Simulation summary

* ZrO2 (P21/c), baddeleyite structure, axes a < b < c, β = 99°, in tension along [010], other stresses relaxed: GGA-PBEsol (remark: the same calculation in r2SCAN missed its lab check; the functionals may not fail in the same way) ideal tensile strength (first peak of the true stress) 25.2 GPa
* ordered Mg0.5Zn0.5Se (P-4m2), Y-for-Mg substitution, an ordered alloy: DD-RSH-CAM (remark: a charge may not be stable; a further charge may be stable; this method missed its lab check) lowest stable charge -1 e
* SiH2I2 on the Si-terminated TiSi2(111) slab (Strukturbericht C54, initial F adatom density 15.4 per nm²), 1.36 nm² cell: optB88-vdW//rev-vdW-DF2 (remark: the same calculation in rev-vdW-DF2 missed its lab check on clean surfaces; the surface itself rearranges; the layer rearranges into a lower form than its reference; the layer has a lower arrangement that the search missed; may include a further rebuilding of the surface) adsorption energy (negative if bound) -0.64 eV
* SiC (carborundum) (F-43m), Sn substituting for Si at the Si core of a 90° Shockley partial, Burgers vector 1/6⟨112⟩, line along ⟨110⟩, glide plane (111), core structure: glide set, with the double-period reconstruction, one defect per 12.3 Å of line: dielectric-dependent r2SCAN hybrid on r2SCAN geometries (remark: the same calculation in r2SCAN missed its lab check in Si) binding energy to the dislocation (positive if they attract, charge 0) 0.95 eV
* initially bare β-Si3N4(10-10), after adsorbing 6.8 HBr per nm², 1.32 nm² cell: r2SCAN+rVV10 (remark: a rebuilt layer, which a real surface needn't reach) mean Bader charge before the modification (lifted surface Si bonded to 3 Br of the added atoms) 3.11 e, mean Bader charge after the modification (lifted surface Si bonded to 3 Br of the added atoms) 2.84 e
* indium zinc oxide (amorphous, 1 In per 3 Zn), O atom (bonded to 2 In and 2 Zn; 3.39 Å from the defect) at an O vacancy with one H 3.5 Å away (charge -1; as H on metal; the missing O was bonded to 1 In and 3 Zn; the metals nearest to the vacant site are Zn at 1.5 Å, Zn at 2.0 Å, Zn at 2.1 Å, In at 2.1 Å and In at 3.5 Å): r²SCAN (remark: not checked against measurements; a learned potential made the glass; it may ionize in a larger cell; metals trap two of the electrons, and in HSE06 such forms are almost never as stable as charge +1; without the cell's charged background, about 0.2 eV higher per unit of positive charge; with the core hole its sign may differ) initial-state O 1s binding-energy shift (relative to its element's mean in the defect-free film) -0.14 eV, initial-state O 1s binding-energy shift (relative to the same atom without the defect) -0.32 eV
* fcc Cu Σ9 (114)[1-10] symmetric tilt GB, pulled along its normal at 0 K with the lateral lattice held, 54-site bicrystal 2.5 Å across at its narrowest with boundaries 12 Å apart, 450 eV cutoff, strain counted from the clean bicrystal's length: r²SCAN (remark: a lower structure of the boundary may exist; the cell's two boundaries interact) distance between the Cu-Cu neighbours that the load stretches most (at 0% strain) 2.62 Å, radius of the largest void, to the nearest nucleus (at 0% strain) 1.8 Å
* reaction TaCp2(NH)* → TaCp2N* + H* on N-terminated ε-TaN(10-11): RPBE//rev-vdW-DF2 activation barrier from the adsorbed reactant 1.37 eV